DFT results

formula & space group & system & functional & result \\
\hline
CaSnS$_2$ (calcium tin sulfide) & P4/nmm & - & r2SCAN & theoretical Kane energy E$_P$ of the lowest direct interband transition 2.21 eV; theoretical energy of the absorption threshold above the fundamental gap 0.02 eV \\
K$_2$Mg$_2$TeO$_6$ & C2/m & - & r2SCAN & theoretical Kane energy E$_P$ of the lowest direct interband transition 0.00 eV \\
rhombohedral SbSiTe3 & R-3 & - & r2SCAN+D4 & theoretical Kane energy E$_P$ of the lowest direct interband transition 0.85 eV; theoretical energy of the absorption threshold above the fundamental gap 0.29 eV \\
monoclinic LaS$_2$ & - & - & r2SCAN+rVV10 & theoretical Kane energy E$_P$ of the lowest direct interband transition 0.00 eV \\
K$_2$Te$_3$ (potassium telluride) & Immm & - & r2SCAN+rVV10 & theoretical Kane energy E$_P$ of the lowest direct interband transition 0.00 eV \\
Ba$_7$Be$_2$O$_6$Te$_3$ & R$\bar{3}$m & - & r2SCAN & theoretical Kane energy E$_P$ of the lowest direct interband transition 0.61 eV \\
FeOCl-type TiNBr & - & - & r2SCAN+D4 & theoretical Kane energy E$_P$ of the lowest direct interband transition 1.42 eV \\
Ba$_3$(BO$_3$)P & P6$_3$/mmc & - & r2SCAN & theoretical Kane energy E$_P$ of the lowest direct interband transition 0.09 eV \\
Pd$_2$SCl$_2$ & I4$_1$/amd & - & r2SCAN+rVV10 & theoretical Kane energy E$_P$ of the lowest direct interband transition 0.05 eV; theoretical energy of the absorption threshold above the fundamental gap 0.29 eV \\
AlGeO$_3$ & P$\bar{3}$1m & - & r2SCAN+rVV10 & theoretical Kane energy E$_P$ of the lowest direct interband transition 3.67 eV \\
Na$_4$HgP$_2$ (sodium mercury phosphide) & R$\bar{3}$m & - & r2SCAN+rVV10 & theoretical Kane energy E$_P$ of the lowest direct interband transition 0.00 eV; theoretical energy of the absorption threshold above the fundamental gap 0.60 eV \\
double perovskite Ba$_2$ZnMoO$_6$ & - & gap: HSE06, wavelength: 589, thickness: 500 & r2SCAN & theoretical Kane energy E$_P$ of the lowest direct interband transition 0.00 eV \\
Cd$_4$N$_2$Te & R3 & - & r2SCAN & theoretical Kane energy E$_P$ of the lowest direct interband transition 3.32 eV; theoretical energy of the absorption threshold above the fundamental gap 0.21 eV \\
GaAlSb2 & R3m & - & r2SCAN & theoretical Kane energy E$_P$ of the lowest direct interband transition 9.29 eV \\
Si2As6O7 & R-3 & - & r2SCAN & theoretical Kane energy E$_P$ of the lowest direct interband transition 0.00 eV \\
Li2ZnGeS4 & Pmn21 & - & r2SCAN & theoretical Kane energy E$_P$ of the lowest direct interband transition 1.40 eV \\
InPS$_4$ & I$\bar{4}$ & - & r2SCAN+rVV10 & theoretical Kane energy E$_P$ of the lowest direct interband transition 1.16 eV; theoretical energy of the absorption threshold above the fundamental gap 0.15 eV \\
corundum-type In$_2$O$_3$ & R$\bar{3}$c & - & r2SCAN & theoretical Kane energy E$_P$ of the lowest direct interband transition 0.00 eV \\
ordered Cs$_{1.5}$Na$_{0.5}$O & R$\bar{3}$m & - & r2SCAN+rVV10 & theoretical Kane energy E$_P$ of the lowest direct interband transition 0.26 eV; theoretical energy of the absorption threshold above the fundamental gap 0.33 eV \\
RbNbS$_3$ (rubidium niobium sulfide) & Cmc2$_1$ & - & r2SCAN+rVV10 & theoretical Kane energy E$_P$ of the lowest direct interband transition 0.00 eV \\
Bi(NH$_2$)Se & Immm & - & r2SCAN & theoretical Kane energy E$_P$ of the lowest direct interband transition 8.06 eV; theoretical energy of the absorption threshold above the fundamental gap 0.00 eV \\
ordered CaHf$_{0.5}$Ti$_{0.5}$N$_2$ & Pmm2 & - & r2SCAN+rVV10 & theoretical Kane energy E$_P$ of the lowest direct interband transition 0.72 eV \\
PbTiO$_3$ (lead titanium oxide) & R3m & gap: HSE06, wavelength: 589, thickness: 500 & r2SCAN+rVV10 & theoretical Kane energy E$_P$ of the lowest direct interband transition 0.18 eV \\
BaSn$_4$O$_2$(BO$_3$)$_2$ & C2/c & - & r2SCAN & theoretical Kane energy E$_P$ of the lowest direct interband transition 0.04 eV \\